Calculated properties

Mg5Bi4Y15AsSe15 in P4/mmm, #123; r2SCAN+rVV10; volume: 25.2 Å³/atom
SrPbAlGeO6 in F-43m; r2SCAN+rVV10; formation energy: -2.29 eV/atom
RhMg2As in P63/mmc, #194; r2SCAN; volume: 17.3 Å³/atom
MoCrO3 in R3c, #161; r2SCAN+U; bulk modulus: 212 GPa
TcMo2 in P-3m1, #164; r2SCAN+rVV10; net magnetic moment: 0.00 μB/atom
Ir5Si3 in R-3m, #166; anisotropic Eliashberg theory in r2SCAN; superconducting temperature by anisotropic Eliashberg theory in r2SCAN: 0.0 K
In2Y5O2 in Imma, #74; r2SCAN; product of λ and the phonons' mean square energy in r2SCAN, with any correction for spin-orbit coupling: 131 meV²; logarithmic mean energy of the phonons that couple in r2SCAN, with any correction for spin-orbit coupling: 12.2 meV
AlGaHgGeP4(001) in P21, #4; r2SCAN; surface energy: 0.67 J/m2
Ti2CO in R-3m, #166, spin-orbit: if heavy; phonons alone in r2SCAN, at 300 K; phonon-limited resistivity at 300 K: 15.48 μΩ cm; mean free path of electrons at 300 K in r2SCAN, with any correction for spin-orbit coupling: 6.0 nm
AlOs4TaTiSi in P4/mmm, #123; HSE06; calculated least direct gap: 0.41 eV; density: 15.42 g/cm³; energy above competing phases: 24 meV/atom
Tl2KCl3 in Cmmm, #65; r2SCAN; net magnetic moment: 0.00 μB/atom
WMg3N4 in Pmn21, #31; HSE06; calculated band gap: 4.83 eV
CoLiSiO4 in Imma, #74; r2SCAN+U; shear modulus: 116 GPa; Young's modulus: 288 GPa
Ge5S6 in C2/m; HSE06; calculated band gap: 1.38 eV
MgGe3P2 in I-4m2, (213) surface; r2SCAN; surface energy: 0.90 J/m2
CuAuO2 in P21/c, temperature: 300; r2SCAN+U; lattice thermal conductivity in its best direction at 300 K by the Boltzmann equation in r2SCAN+U: 14.97 W/(m K); mean lattice thermal conductivity with one isotope of each element at 300 K by the Boltzmann equation in r2SCAN+U: 11.70 W/(m K); share of the heat-carrying phonons' scattering that is by four-phonon collisions at 300 K by the Boltzmann equation in r2SCAN+U: 18.6 %; free path beyond which half of the heat is carried at 300 K by the Boltzmann equation in r2SCAN+U: 24.5 nm; lattice thermal conductivity along a at 300 K by the Boltzmann equation in r2SCAN+U: 9.37 W/(m K); lattice thermal conductivity along b at 300 K by the Boltzmann equation in r2SCAN+U: 10.32 W/(m K)